Calculated properties

Calculations on the In_Al^{×} defect (site 3 of 6) in InAl6P4As3 in R3m, rhombohedral (supercell size: 42 atoms) with HSE06 yield an average outward displacement of the defect's nearest neighbors of 0.136 Å and a greatest distance moved by any host atom of 0.150 Å.
With r2SCAN, we obtain for a neutral Sb vacancy (site 1 of 3) in InGa6As4Sb3 in P1 (28-atom cell) an average outward displacement of the defect's nearest neighbors of -0.346 Å and a greatest distance moved by any host atom of 0.918 Å.
With r2SCAN, we obtain for the V_Hf^{×} defect (next to 3 Co, 1 Ni and 6 Si) in Hf3Co2NiSi3 in P3m1, trigonal (supercell size: 36 atoms) an average outward displacement of the defect's nearest neighbors of -0.267 Å and a greatest distance moved by any host atom of 0.869 Å.
With r2SCAN, we obtain for the Cu_Al^{×} defect in Ni3CuAl4 in Im-3m, cubic (supercell size: 32 atoms) an average outward displacement of the defect's nearest neighbors of 0.026 Å and a greatest distance moved by any host atom of 0.043 Å.
With r2SCAN, we obtain for the Se_Na^{×} defect (site 1 of 4) in Na4MgSi2Se6 in C2, monoclinic (supercell size: 26 atoms) an average outward displacement of the defect's nearest neighbors of -0.016 Å and a greatest distance moved by any host atom of 0.367 Å.
Calculations on the V_N^{×} defect (site 1 of 3) in GaAlBN3 in Cmc21, orthorhombic (supercell size: 24 atoms) with r2SCAN yield an average outward displacement of the defect's nearest neighbors of 0.049 Å and a greatest distance moved by any host atom of 0.264 Å.
Calculations on the V_P^{×} defect in Ga3PSb2 in P3m1, trigonal (supercell size: 24 atoms) with PBEsol yield an average outward displacement of the defect's nearest neighbors of -0.525 Å and a greatest distance moved by any host atom of 1.969 Å.
With r2SCAN, we obtain for the V_Nb^{×} defect (next to 8 Nb) in Ta7Nb9 in Pm-3m, cubic (supercell size: 32 atoms) an average outward displacement of the defect's nearest neighbors of -0.167 Å and a greatest distance moved by any host atom of 0.167 Å.
With r2SCAN, we obtain for the v_V^{×} defect in Ta5VC3 in P3m1, trigonal (supercell size: 36 atoms) an average outward displacement of the defect's nearest neighbors of 0.081 Å and a greatest distance moved by any host atom of 0.105 Å.
Calculations on the V_Mg^{×} defect in Mg2Ni3Si Laves phase (supercell size: 24 atoms) with r2SCAN yield an average outward displacement of the defect's nearest neighbors of -0.024 Å and a greatest distance moved by any host atom of 0.455 Å.
With r2SCAN, we obtain for the V_Ca^{×} defect (14-fold site) in Ca3Ni2Ga3 in P-1, triclinic (supercell size: 32 atoms) an average outward displacement of the defect's nearest neighbors of 0.203 Å and a greatest distance moved by any host atom of 0.691 Å.
Calculations on a neutral Sr vacancy (next to 4 Ge, 4 Mg and 1 Si) in Sr2Mg2SiGe in P4mm (24-atom cell) with r2SCAN yield an average outward displacement of the defect's nearest neighbors of -0.016 Å and a greatest distance moved by any host atom of 0.115 Å.
Calculations on the Mn_Ga^{×} defect in MnPd3Ga2 in P4/mmm, tetragonal (supercell size: 24 atoms) with r2SCAN yield an average outward displacement of the defect's nearest neighbors of 0.021 Å and a greatest distance moved by any host atom of 0.062 Å.
Calculations on the V_Cu^{×} defect (13-fold site) in Au4Cu3 in I4/mmm, tetragonal (supercell size: 35 atoms) with r2SCAN yield an average outward displacement of the defect's nearest neighbors of -0.065 Å and a greatest distance moved by any host atom of 0.215 Å.
Calculations on the V_Se^{×} defect in La2Ta2O5Se2 in I4/mmm, tetragonal (supercell size: 33 atoms) with r2SCAN yield an average outward displacement of the defect's nearest neighbors of -0.012 Å and a greatest distance moved by any host atom of 0.191 Å.
Calculations on a neutral S vacancy (site 1 of 7) in HfZr3S7Se in P3m1 (36-atom cell) with r²SCAN+D3(BJ) yield an average outward displacement of the defect's nearest neighbors of 0.344 Å and a greatest distance moved by any host atom of 0.362 Å.
With r2SCAN, we obtain for the V_In^{×} defect (site 3 of 4) in In2AlPAs2 in P3m1, trigonal (supercell size: 48 atoms) an average outward displacement of the defect's nearest neighbors of -0.317 Å and a greatest distance moved by any host atom of 0.358 Å.
With r2SCAN, we obtain for the V_Zr^{×} defect in MgZrGa6 in P4/mmm, tetragonal (supercell size: 32 atoms) an average outward displacement of the defect's nearest neighbors of -0.120 Å and a greatest distance moved by any host atom of 0.136 Å.
With r2SCAN, we obtain for the V_Zr^{×} defect in ZrTa3C4 in R-3m, rhombohedral (supercell size: 32 atoms) an average outward displacement of the defect's nearest neighbors of 0.058 Å and a greatest distance moved by any host atom of 0.075 Å.
Calculations on the V_S^{×} defect (next to 1 Al, 1 Ga and 1 In) in InGa2AlS6 in C2/c, monoclinic (supercell size: 40 atoms) with r2SCAN yield an average outward displacement of the defect's nearest neighbors of -0.259 Å and a greatest distance moved by any host atom of 1.335 Å.
With r2SCAN, we obtain for the Pd_Hf^{×} defect in HfFe4Pd in F-43m, cubic (supercell size: 24 atoms) an average outward displacement of the defect's nearest neighbors of -0.017 Å and a greatest distance moved by any host atom of 0.022 Å.
With r2SCAN, we obtain for a neutral Te vacancy in CuGa2Te4 in P-42m (28-atom cell) an average outward displacement of the defect's nearest neighbors of 0.610 Å and a greatest distance moved by any host atom of 0.654 Å.
With r2SCAN, we obtain for the V_La^{×} defect (site 2 of 3) in La3YO6 in P-6m2, hexagonal (supercell size: 30 atoms) an average outward displacement of the defect's nearest neighbors of 0.216 Å and a greatest distance moved by any host atom of 0.316 Å.
Calculations on neutral antisite vanadium on the Ag sublattice in KAg2FeV2O8 in P-3, trigonal (supercell size: 42 atoms) with r2SCAN (remark: not the ground state) yield an average outward displacement of the defect's nearest neighbors of -0.388 Å and a greatest distance moved by any host atom of 0.428 Å.
Calculations on the V_Se^{×} defect in In2Ga2SeTe3 in P3m1, trigonal (supercell size: 32 atoms) with rVV10 yield an average outward displacement of the defect's nearest neighbors of 0.407 Å and a greatest distance moved by any host atom of 0.863 Å.
Calculations on a neutral Hf vacancy (3-fold site) in Hf4ZnN2 in P21/m (28-atom cell) with r2SCAN yield an average outward displacement of the defect's nearest neighbors of 0.099 Å and a greatest distance moved by any host atom of 0.327 Å.
With r2SCAN, we obtain for the Al_Sc^{×} defect (site 2 of 4) in YSc4AlN6 in Pm, monoclinic (supercell size: 24 atoms) an average outward displacement of the defect's nearest neighbors of -0.065 Å and a greatest distance moved by any host atom of 0.074 Å.
With r2SCAN, we obtain for a neutral P vacancy (site 1 of 3) in Ga4P3As in P2221 (32-atom cell) an average outward displacement of the defect's nearest neighbors of -0.159 Å and a greatest distance moved by any host atom of 0.259 Å.
With r2SCAN, we obtain for a neutral Ge vacancy (site 3 of 5) in Sn2Ge5Si in Pmm2 (32-atom cell) an average outward displacement of the defect's nearest neighbors of -0.264 Å and a greatest distance moved by any host atom of 0.369 Å.
With r2SCAN, we obtain for a neutral O vacancy in AgCu3V4O12 in Im-3 (40-atom cell) an average outward displacement of the defect's nearest neighbors of 0.093 Å and a greatest distance moved by any host atom of 0.167 Å.
With r²SCAN+D3(BJ), we obtain for the S_Sn^{×} defect in 2H-stannic sulfide in P-3m1, trigonal (supercell size: 27 atoms) an average outward displacement of the defect's nearest neighbors of -0.098 Å and a greatest distance moved by any host atom of 0.103 Å.
Calculations on the Ta_Ga^{×} defect in gallium orthotantalate in Pnc2, orthorhombic (supercell size: 24 atoms) with HSE06 yield an average outward displacement of the defect's nearest neighbors of 0.039 Å and a greatest distance moved by any host atom of 0.274 Å.